Computed values

[Pollmann-Büttner model on r²SCAN+rVV10, with the ions' screening] Ba2GeSb4S10 (P42/mbc): Eb (direct exciton, electronic + ionic screening) = 0.0225 eV, phonon-screened direct exciton radius = 16.7 angstrom